DFT results

When bulk GaAs (F-43m) in which 3.12% of the gallium sites are occupied by tin (impurity density 6.9×10²⁰ cm⁻³) (non-SOC calculation, ordered array of neutral impurities, host at its undoped r2SCAN lattice constants) is calculated with HSE06 on r2SCAN geometries (remark: not checked against measurements), the L-valley offset from the conduction band edge in the undoped material is 0.411 eV and the dopant-induced change in the L-valley offset from the conduction band edge is 0.004 eV.

When MoO2Br2 adsorbed on a-Al2O3 (7.2 OH/nm²) (supercell area of 1.11 nm²) is calculated with optB88-vdW//r2SCAN+rVV10 (remark: not checked against measurements; includes a surface proton's move; one patch of a glass that a learned potential made; the slab has a lower form), the E_ads of the molecule (negative = bound) is -1.64 eV.

We ran r²SCAN on C in an interstitial position adjacent to a Ga substitutional in diamond cubic silicon (spin-polarized, total moment 0 μB at charge state +1 and 1 μB at charge state 0, not the lowest-energy structure but a metastable one at charge state 0) (remark: it has rearranged away from the named sites; such energies were too low in their lab check) and found that its vertical photoionization energy for electron emission from charge state 0 is 0.61 eV and its vertical optical emission energy, defect to valence band, charge 0 before capture is 0.16 eV.

When layer of O adatoms on the (111) surface of Pt (A = 1.29 nm²) is calculated with harmonic free energies on rev-vdW-DF2 (remark: rough, and ignores reactions), the coverage in equilibrium with 10 Pa of O2 at 200 °C is 7.0 per nm², the coverage in equilibrium with 10 Pa of O2 at 300 °C is 4.7 per nm² and the coverage in equilibrium with 10 Pa of O2 at 400 °C is 4.7 per nm².

We ran r²SCAN on an In atom (neighbours O at 2.12, 2.16, 2.21, 2.41, 2.50 and 2.55 Å; H at 1.92 Å; nearest metal Ga at 2.97 Å; 1.92 Å from the defect) at interstitial H (charge -1; as H on metal; nearest metals In at 1.9 Å, In at 2.0 Å, Ga at 2.8 Å, Ga at 3.0 Å and In at 3.3 Å) in amorphous InGaZnO_x (In/Ga/Zn molar ratio 2/2/1) (remark: not checked against measurements; a learned potential made the glass; usually not the lowest form at this charge; without the cell's charged background, about 0.2 eV higher per unit of positive charge; with the core hole its sign may differ) and found that its ΔE_B(In 1s, initial state) with respect to the pristine-film In average is 0.15 eV and its In 1s binding energy shift without final-state effects, relative to the same atom in the absence of the defect is -0.07 eV.

When Ta in an interstitial position in zincblende boron phosphide (space group F-43m, #216) is calculated with HSE (remark: a lower state may be missing; a charge may not be stable; this method missed its lab check), the highest stable charge state is 2 e.

When adsorbed SiF3I on Si-terminated C54-TiSi2(111) is calculated with rev-vdW-DF2, the zero-point energy change on adsorption (ΔZPE) is 0.02 eV, the Bader charge on the adsorbate (net) is -0.04 e, the work-function difference between the surface with and without the adsorbate, one adsorbate per 1.36 nm² is 0.04 eV and the highest harmonic wavenumber of the adsorbate is 944 cm^-1.

When Fe on Hf's site in HfZrO4 (space group Pc) (polar orthorhombic phase, Hf and Zr in alternate (001) planes, charge -1, spin 5/2, about C1 symmetry, nucleus: Hf with 7 O at 2.03 to 2.30 Å, 3.71 Å from the atom with the most spin) is calculated with PBEsol on HSE06 geometries (remark: hardly checked against measurements for such a metal; the isotropic part lacks core polarization), the ¹⁷⁷Hf Fermi contact hyperfine interaction is 1.94 MHz and the dipolar ¹⁷⁷Hf hyperfine coupling constant T (A∥ = a_iso + 2T) is 0.28 MHz.

We ran GGA-PBEsol on a single nitrogen atom on the (111) face of copper (remark: the same calculation in r2SCAN+rVV10 missed its lab check on barriers) and found that its adatom migration barrier for hopping in the most favorable direction is 0.286 eV.

When one Sb dopant at a first-layer Nb lattice site of the Nb(110) slab is calculated with RPBE on rescaled rev-vdW-DF2 geometries (remark: the same calculation in rev-vdW-DF2 missed its lab check on pure metals), the substitutional incorporation energy (Sb source: gaseous SbH3 minus 3/2 H2, Nb sink: crystalline Nb) is -2.96 eV and the energy change on moving the impurity to this site from an equivalent site 4.6 Å below the surface is -1.21 eV.

When rutile TiO2 with 2 Ti replaced by Al and 2 by Sb in a supercell of 8 formula units (lowest arrangement found, stress-free, space group Cmmm, the ideal rutile cell's axes a ≤ b) is calculated with PBEsol on r2SCAN+rVV10 geometries (remark: not checked against measurements), the mean Sb Born charge Z* parallel to a is 6.03 e, the avg. Sb Born effective charge (BEC, bb component) is 6.03 e, the mean Born effective charge Z*_cc of Sb is 4.93 e, the mean O Born charge Z* parallel to a is -2.40 e, the avg. O Born effective charge (BEC, bb component) is -2.40 e and the mean Born effective charge Z*_cc of O is -2.89 e.

We ran r2SCAN on HSE06 geometries on a Zn-on-Ga antisite defect adjacent to a Zn-on-Ga antisite defect in IGZO (InGaZnO4) (space group P2/m, #10) (Ga and Zn ordered in rows, charge +1, spin 3/2, about Cs symmetry, nucleus: O with 1 Ga at 1.92 Å and 2 Zn at 2.04 to 2.07 Å, 3.48 Å from the atom with the most spin, mean of 2 alike) and found that its eQV_zz/h at the ¹⁷O nucleus is -4.66 MHz and its ∫(ρ↑ − ρ↓) dV over the atom's Voronoi cell is 0.460 electrons.

We ran r2SCAN+rVV10 on the reaction P (adatom) + As (top layer) → P (top layer) + As (adatom) (an adatom's exchange into the top layer) on AlAs(110) surface without adsorbates (surface supercell of 1.36 nm²) (remark: not checked against measurements; a lower path may exist) and found that its activation energy is 0.80 eV and its reverse barrier height E_b,rev is 0.83 eV.

When the model's 16 Al atoms bonded to five O in the amorphous Al2O3 in a stack of Al2O3 on As-terminated In0.5Ga0.5As(001) is calculated with PBEsol on HSE06 geometries (remark: atoms' shifts narrowly missed their lab check; one small model of the interface; the alloy is an ordered stand-in; the frozen core made Al's shifts 12% off in test molecules), the mean initial-state Al 2p binding energy shift relative to the average in the amorphous Al2O3 interior is -0.04 eV, the minimum initial-state Al 2p core-level shift relative to the mean line inside the amorphous Al2O3 is -0.67 eV and the Al 2p ΔBE_max (initial state, vs. a-Al2O3 interior mean) is 0.67 eV.

We ran dielectric-dependent r2SCAN hybrid on r2SCAN geometries on the 30° Shockley partial dislocation in cadmium telluride (CdTe) (space group F-43m, #216) (Burgers vector 1/6⟨112⟩, line along ⟨110⟩, glide plane (111), core structure: glide set, unreconstructed, dipole array with cores 22 Å apart) (remark: the same calculation in HSE06 missed its lab check) and found that its highest occupied level relative to the bulk VBM, over both cores (bulk band gap 1.82 eV) is 0.39 eV and its LUMO energy above the bulk valence-band edge, both cores considered, with a bulk bandgap of 1.82 eV is 1.75 eV.

We ran HSE06+rVV10 on r2SCAN+rVV10 geometries on single Pd atom on bicrystalline freestanding monolayer h-BN, 21.8° tilt boundary, 5-7 ring structure with N-N bonds (at the site where it settles coming from above, 96 atoms per repeat unit of the sheet) (remark: the cell has a second, opposite boundary) and found that its HOMO level, with the atom-side vacuum level as zero is -5.33 eV and its LUMO level, with the atom-side vacuum level as zero is -2.28 eV.

When an O atom (bonded to 2 Al at 1.75 to 1.78 Å and 1 Zn at 1.97 Å; 0.2 Å into the amorphous InGaZn4O7 from the interface) in a stack of amorphous Al2O3 on amorphous InGaZn4O7 is calculated with PBEsol ΔSCF on HSE06 geometries (remark: atoms' shifts narrowly missed their lab check; one small model of the interface), the ΔE_B(O 1s) referenced to the average line position inside the a-InGaZn4O7 layer is 0.35 eV, the initial-state O 1s CLS (vs. a-InGaZn4O7 interior average) is -0.74 eV and the total minus initial-state O 1s core-level shift (both relative to the mean line inside the amorphous InGaZn4O7) is 1.09 eV.

We ran PBEsol at r2SCAN's lattice on H in an interstitial position adjacent to a native C interstitial in 4H-silicon carbide (space group P6_3mc, #186) (4H polytype, charge 0, Cs symmetry, local vibrational mode: the 3rd highest of 7, shared by the defect's C and H) and found that its mode frequency (harmonic) is 1355 cm^-1.

When gaseous HfCp(OH)2⁻ (anion of: (cyclopentadienyl)dihydroxohafnium) is calculated with ωB97M-V//ωB97X-D3(BJ), the lowest-energy spin multiplicity is 1.

When a free-standing 0.81 nm diameter [110] nanowire of Rh (space group Fm-3m) (10 atoms per repeat, 300 K, current along the wire) is calculated with RPBE on rescaled r2SCAN geometries (remark: not checked against measurements; functionals differ widely on its moments), the ballistic conductance for a Fermi level shift of -0.2 eV is 12.4 G₀, the ballistic conductance for a Fermi level shift of -0.1 eV is 11.3 G₀, the ballistic conductance for a Fermi level shift of +0.1 eV is 10.0 G₀ and the ballistic conductance for a Fermi level shift of +0.2 eV is 10.5 G₀.

We ran r2SCAN+rVV10 on wurtzite Al0.67Sc0.33N containing 16.7 at.% indium relative to total cations (zero pressure, one Al24Sc16In8N48 SQS) and found that its effective CN of Al is 4.0, its mean Al bond length is 1.912 angstrom, its effective CN of Sc is 4.0, its mean Sc bond length is 2.085 angstrom, its effective CN of In is 4.0 and its mean In bond length is 2.140 angstrom.

We ran HISS on N in place of O with additional F near the interface of amorphous SiO2 atop amorphous InGaZnO4 in model 2 (depth in a-InGaZnO4 = 6.4 Å, relative to interface 1) (remark: one site in one model; a nearby site is lower; a lower state of another sort isn't counted; includes a wider rearrangement of the stack; an unsure charge correction; the same calculation in HSE06 missed its lab check) and found that its E_t − E_v (+4/+3), a-InGaZnO4 is 1.59 eV.

When a 4-layer stack of InSe in AbbA CaaC AbbA BccB stacking (site order: bottom to top, uppercase = anion) is calculated with optB86b-vdW (remark: not checked against measurements), the average electrostatic potential at the atoms of layer 2 relative to those of layer 1 (layers numbered from the bottom) is 30.7 mV, the average electrostatic potential at the atoms of layer 3 relative to those of layer 2 (layers numbered from the bottom) is -9.5 mV and the average electrostatic potential at the atoms of layer 4 relative to those of layer 3 (layers numbered from the bottom) is -28.4 mV.

When pseudomorphic Rh on Ir(111) is calculated with rev-vdW-DF2 (remark: the same calculation in r2SCAN+rVV10 missed its lab check on wetting), the ΔE_f (ML 1) per atom vs. unstrained bulk metal, negative for wetting is -0.10 eV, the energy cost per atom of growing monolayer 2 from strain-free bulk metal is 0.00 eV, the energy cost per atom of growing monolayer 3 from strain-free bulk metal is 0.01 eV, the Δγ for the first monolayer, bulk-metal reference is -0.24 J m⁻², the average energy per atom to desorb the whole first monolayer as free atoms is 6.21 eV and the energy per film atom to move the first monolayer from on top of the substrate to just below its top layer is 0.05 eV.

We ran harmonic transition-state theory on RPBE//rev-vdW-DF2 on the elementary step CH2C(O)CHCC* + * → CCCHCO* + CH2* on Ru(10-11) and found that its log10 k_fwd (s⁻¹) at 200 °C is 3.2, its log10 k_fwd (s⁻¹) at 300 °C is 4.9, its log10 k_fwd (s⁻¹) at 400 °C is 6.2 and its log10 of the reverse rate constant in s⁻¹ at 300 °C, per site at unit coverages is 4.2.

We ran DD-r2SCAN on Al on Si's site in ZrSiO4 (space group I41/amd) (in its lowest form at each charge) (remark: not checked against measurements) and found that its algebraically smallest eigenvalue of P_ij, the elastic dipole tensor, in the -1 charge state with E_F at the valence-band edge (positive if the crystal expands) is 5.7 eV, its median eigenvalue of P_ij for q = -1 and E_F = E_v (positive = lattice expansion) is 5.7 eV and its most positive principal value of the elastic dipole tensor for charge state -1, Fermi level pinned at the VBM (positive for an expansive defect) is 13.4 eV.

We ran ωB97M-V/SMD//B3LYP-D4 on the fourth transition state in the aqueous cleavage of the Si-Ge bond of Si(GeH3)2(OH)-GeH3 (a cluster model of SiGe) by HF2⁻ (3 further explicit waters, etchant at 1 mol/L, associative path; at this point: H transfer) and found that its intrinsic atomic orbital (IAO) charge on the Si center is 1.19 e and its IAO charge on the leaving Ge is -0.21 e.

We ran r2SCAN-D4//ωB97X-D3(BJ) on the encounter complex in the gas-phase protolytic reaction of HfI4 with N2H4 yielding Hf(NH2NH)I3 and HI (spin-zero state) (remark: not checked against measurements) and found that its enthalpy relative to the separated reactants at 298 K is -106.1 kJ/mol.

We ran harmonic transition-state theory on rev-vdW-DF2 on the reaction COH* → OH* + C* on Si-terminated NiSi2(111) (remark: this method missed its lab check on barriers) and found that its log10 k_fwd (s⁻¹) at 200 °C is 6.4, its log10 k_fwd (s⁻¹) at 300 °C is 7.5, its log10 k_fwd (s⁻¹) at 400 °C is 8.4 and its log10 of the reverse rate constant in s⁻¹ at 300 °C, per site at unit coverages is -0.6.

When the O-loss channel forming NbBr3⁻ in DEA to gaseous NbOBr3 is calculated with ωB97M-V//ωB97X-D3(BJ) (remark: not checked against measurements; unsure, as CCSD(T) disagrees), the 0 K thermochemical threshold energy is 4.88 eV.

When the formation of surface-bound Al(Me-amd) and CH3 species from adsorbed Al(Me-amd)(CH3) on the Al/Ir-terminated (110) facet of IrAl (Me-amd: N,N'-dimethylacetamidinate) is calculated with r2SCAN+rVV10//rev-vdW-DF2 (remark: the same calculation in rev-vdW-DF2 missed its lab check), the activation energy from the adsorbed reactant is 0.38 eV.

When the reaction Ni(OCH3)* + CH3OH(g) → Ni(OCH3)2* + H* (on O) at a top Ni atom (originally bonded to 5 O) on bare (100) facet of NiO (cell area 1.38 nm²) is calculated with RPBE//r2SCAN+rVV10 (remark: not checked against measurements; another spin state is close in energy), the reaction energy ΔE for taking up the ligand is -0.37 eV.